DFT results

H-terminated Ge(100)-(2×1) (one H per dimer atom), those unreacted Ge-H bonds that were held in place (4 per cell) around the step Ge-H* + Hf(NMe2)4 → Ge-Hf(NMe2)3* + HNMe2, cell area 1.3 nm² by finite-field PBEsol (remark: not checked against measurements; each bond is taken as a local mode) -> summed infrared intensity of their stretches (before the step, field normal to the surface) 102 km/mol
HBr adsorbate on GaN(0001) with H atop three out of four surface Ga atoms, coverage 0.95 × 10¹⁴ cm⁻², molecular state by r²SCAN+rVV10 (remark: not checked against measurements; the slab has an unscreened polarization field; at best metastable, as a reacted form is lower in r2SCAN+rVV10) -> adsorption energy (negative if bound) -0.14 eV
TiN(111), with a full layer of NH in the places of the next N, surface N atom (bonded to H and 3 Ti, and to Al of the adsorbate; donating an H bond to N; 0.2 Å above the adsorbate-free surface's top heavy atom) beside intact adsorbed AlMe2(OiPr), coverage 1.08 per nm² by PBEsol ΔSCF on r²SCAN+rVV10 geometries (remark: its lab check passed, but had no case like this; an idealized termination) -> core-level N 1s binding energy (from the Fermi level, calibrated to one measured line) 397.13 eV, core-level N 1s binding-energy shift (relative to the substrate's own line) -0.31 eV
the aqueous cleavage of the Si-O bond of SiF3-OSi(OH)3 (a cluster model of SiO2) by F⁻, 1 further explicit water, etchant at 1 mol/L, associative path by LC-ωPBE-D3(BJ)/SMD//B3LYP-D4 (remark: this method missed its lab check; with so few waters the separated reactants lie too high, so the etchant seems too reactive) -> Gibbs energy of the reactant complex relative to the separated reactants (25 °C) -14.9 kJ/mol, Gibbs energy of the first transition state relative to the separated reactants (Si-F forms, 25 °C) -11.3 kJ/mol, Gibbs energy of the first intermediate relative to the separated reactants (adduct, 25 °C) -69.3 kJ/mol, Gibbs energy of the second transition state relative to the separated reactants (Si-O forms, 25 °C) -46.5 kJ/mol, Gibbs energy of the second intermediate relative to the separated reactants (adduct, 25 °C) -57.5 kJ/mol, Gibbs energy of the third transition state relative to the separated reactants (Si-O breaks and H transfer, 25 °C) -0.6 kJ/mol
one Re atom on free-standing monolayer 1H-MoS2 with Re in place of one Mo by RPBE on r²SCAN+rVV10 geometries (remark: the same calculation in r2SCAN+rVV10 missed its lab check) -> energy relative to the free atom (at the transition state for passing through) -0.11 eV, energy relative to an adatom on the pristine sheet (at the transition state for passing through) 0.86 eV
interface between SiO2 and Si(110), Si dangling bond (backed by three Si, a centre of the Pb family) near the interface, 0.9 Å into the Si from interface 1, total charge 0, reaction: Si• + NH3 → Si-NH2 + H by HSE (remark: one path at one site in one model; the bonds that change differ from those named; the released atom ends up bonded, not free; not checked against measurements) -> energy of the transition state relative to the neutral dangling bond alone and NH3 in the gas 0.95 eV
elemental silicon in Fd-3m, Pb_Si at a 60-degree perfect dislocation, Burgers vector 1/2⟨110⟩, line along ⟨110⟩, glide plane (111), core structure: glide set, with a 5/7 ring and its core atoms paired along the line, one defect per 15.4 Å of line by r²SCAN -> distance from Pb to its nearest atom (at the core, charge 0) 2.62 Å, Löwdin charge of Pb (at the core, charge 0) 0.08 e, distance of its best site from the core's centre (charge 0) 3.7 Å, excess Voronoi volume of its best site in the clean core (charge 0) 13.2 %
free-standing 4-cation-layer film of hexagonal P-3m1 La2O3 with (0001) faces, 2×2, each face 1 × (O → 2 Cl) per 53 Å² cell, cell for indices 3.9 × 3.9 × 6.1 Å by one-shot HSE06 on r²SCAN+rVV10 orbitals and geometries (remark: not checked against measurements; the film left that phase as it relaxed, and what it became depends on the search; the k-mesh can miss a band edge) -> ionisation energy (mean of both faces) 7.42 eV, electron affinity (mean of both faces) 2.48 eV, calculated band gap (counting any surface states) 4.94 eV